Computed values

Task: estimate the optB88-vdW//rev-vdW-DF2 result for Ti(CH₃)Cl₃* + SiCl₃* -> Ti(CH₃)Cl₂* + SiCl₄* on Si/Ti-terminated Ti₅Si₃ (0001) (remark: the same calculation in rev-vdW-DF2 missed its lab check; the program warned about an electronic state; the path may rise further; only an estimate, as no saddle converged).
Answer: E_TS − E_IS, with the reactants adsorbed separately as the initial state 3.54 eV

Task: estimate the RPBE//rev-vdW-DF2 result for SiCl* + H* → HCl* + Si* on Co(0001) (remark: the path's real top is probably higher; only an estimate, as no saddle converged).
Answer: E_TS − E_IS, with the reactants adsorbed separately as the initial state 2.13 eV

Task: estimate the rev-vdW-DF2 result for the reaction Si3H8* + I* → SiH3SiH2SiH2* + HI* on Si-terminated TaSi2(10-12) precovered with 6.5 I per nm² (1.53 nm² cell) (remark: this method missed its lab check on clean surfaces' barriers; the surface itself rearranges; an adsorbed state may be short-lived; it may split as it lands; the barrier may be too high, as the path starts above the reactants' lowest state; the layer rearranges into a higher form than its reference, and a lower one may exist; the search may have missed a lower arrangement of the layer; a lower path, on which other bonds change too, may exist).
Answer: E_TS − E_IS, with the reactants adsorbed separately as the initial state 2.25 eV

Task: estimate the RPBE//rev-vdW-DF2 result for the reaction HfI₄* + SiCl₃* → HfI₃* + SiCl₃I* on HfSi(210) with Si termination (axis convention b < c < a) (remark: close to its periodic image, so may depend on the cell's size; the barrier may be too low, as DFT didn't follow the whole path; a much lower path may exist).
Answer: E_TS − E_IS, with the reactants adsorbed separately as the initial state 1.77 eV

Q: What does r2SCAN+rVV10//rev-vdW-DF2 give for the reaction Ni(Me-amd)2* + O* → Ni(CH3NC(CH3)NCH2)(Me-amd)* + OH* on Ni(111) (Me-amd: N,N'-dimethylacetamidinate) (remark: the same calculation in rev-vdW-DF2 missed its lab check; its magnetic state may differ from rev-vdW-DF2's; the barrier may be too low, as DFT didn't follow the whole path)?
A: The E_TS − E_IS, with the reactants adsorbed separately as the initial state is 1.01 eV.

Task: estimate the r2SCAN+rVV10//rev-vdW-DF2 result for the reaction MoF5* + H* → MoF4* + HF* on Si-terminated tetragonal MoSi2(112) precovered with 7.3 H per nm² (1.24 nm² cell) (remark: the same calculation in rev-vdW-DF2 missed its lab check on clean surfaces' barriers; the surface itself rearranges; the layer rearranges into a higher form than its reference, and a lower one may exist; the path may rise further; only an estimate, as no saddle converged; further bonds break past the saddle).
Answer: E_TS − E_IS, with the reactants adsorbed separately as the initial state 2.26 eV

Q: What does RPBE//rev-vdW-DF2 give for AlH₃Cl* + RuCl₃* -> RuHCl₃* + AlH₂Cl* on Al/Ru-terminated RuAl (110) (remark: the path may rise further; only an estimate, as no saddle converged)?
A: The E_TS − E_IS, with the reactants adsorbed separately as the initial state is 0.25 eV.

Q: What does rev-vdW-DF2 give for the reaction Ni(tmeda)Cl2* + AlH(CH3)2* → Ni(tmeda)Cl* + AlH(CH3)2Cl* on Al-terminated Ni2Al3(10-11) (tmeda: tetramethylethylenediamine) (remark: this method missed its lab check; a lower path, on which other bonds change too, may exist; a much lower path may exist)?
A: The E_TS − E_IS, with the reactants adsorbed separately as the initial state is 1.23 eV.